First-principles data

Within r2SCAN+rVV10, Mg3Cd(O2)F6 [R-3] is found to have a hole self-trapping energy of 2.27 eV and an ε_STH − ε_VBM of 4.26 eV.
SrCa4O5 [I4/m] was studied in r2SCAN, where its hole self-trapping energy equals 0.38 eV and its ε_STH − ε_VBM equals 1.12 eV.
Within r2SCAN, Mg₃Zn₅Mo₈O₃₃ [Pm] is found to have a hole self-trapping energy of 1.10 eV and an ε_STH − ε_VBM of 2.25 eV.
Within r2SCAN+rVV10, AlCl2 [Pnna] is found to have a hole self-trapping energy of 1.52 eV and an ε_STH − ε_VBM of 3.15 eV.
Y2O2(SO4) [C2/c] was studied in r2SCAN, where its hole self-trapping energy equals 0.83 eV and its ε_STH − ε_VBM equals 2.31 eV.
Within r2SCAN, GaAgOS [P2₁/c] (remark: no self-trapped carrier was found) is found to have a hole self-trapping energy of 0.00 eV.
MgNaSbO₄ [Pbcn] was studied in r2SCAN, where its hole self-trapping energy equals 0.83 eV and its ε_STH − ε_VBM equals 2.13 eV.
Within r2SCAN, H8Si12C4O23F2 [P1] is found to have a hole self-trapping energy of 0.37 eV and an ε_STH − ε_VBM of 2.87 eV.
Within r2SCAN, Na₆B₂O₇ [P-1] is found to have a hole self-trapping energy of 1.25 eV and an ε_STH − ε_VBM of 3.04 eV.
AlV₂O₇H [Cmmm] was studied in r2SCAN, where its hole self-trapping energy equals 0.83 eV, its ε_STH − ε_VBM equals 1.89 eV and its energy level above the VBM of a hole self-trapped on O equals 1.89 eV.
Be₂SiO₄ [R-3] was studied in r2SCAN, where its hole self-trapping energy equals 0.90 eV and its ε_STH − ε_VBM equals 2.34 eV.
CO₂TeF₆ [Cmmm] was studied in r2SCAN+rVV10, where its hole self-trapping energy equals 0.28 eV and its ε_STH − ε_VBM equals 0.61 eV.